According to DFT-PBEsol, cubic C1 Lu3 Tl1 (Pm-3m) has a density of states N(E) averaged over approximately EF ± 0.4 eV of 0.259 states/eV per atom.